Simulation summary

Formula	Space group	System	Method	Remark	Result	lab value
triclinic Li2TlMnBr6	P-1, No. 2	neutral Br monovacancy (V_Br) (site 3 of 3), simulation box of 30 atoms	r2SCAN	-	mean outward shift of the defect site's first shell of neighbours 0.334 Å; largest shift of a host atom 0.381 Å	-
tetragonal GaSb(100) surface	I-4m2, No. 119	8.2-Å-thick slab	vdW-DF3-opt2	-	computed band gap 0.00 eV	bulk GaSb (cubic, F-43m): band gap 0.7 eV (300 K)
tetragonal Au5Ag4Ge(101) surface	P4/mmm, No. 123	11.4-Å-thick slab	PBEsol+D3(BJ)	-	work function 4.73 eV	-
tetragonal Ag6SnSb	P4/mmm, No. 123	-	LDA	-	density of states within about 0.4 eV of the Fermi level 0.276 states/eV per atom	-
trigonal Ba3SrRu2O9	P-3m1, No. 164	Co at the Ru position (Co_Ru), substitution level 1/6	r2SCAN	-	density of states within about 0.4 eV of the Fermi level 0.333 states/eV per atom; spin polarisation near the Fermi level 71.26 %; net spin moment of the cell 19 μB; largest spin moment on one atom 3.162 μB	-
Pd3NiS4	P42/m	-	MACE-MPA-0 (machine-learned potential)	-	bulk modulus 111 GPa	-
tetragonal CaLa6Te8	I4/mmm, No. 139	-	LDA	doubtful	density of states within about 0.4 eV of the Fermi level 0.504 states/eV per atom	-
rhombohedral BC2V6	R-3, No. 148	-	SCAN	doubtful: it includes the strain energy of another functional's geometry	energy of mixing from CV2 and BV2 in the P-3m1 structure 2.008 meV/atom	-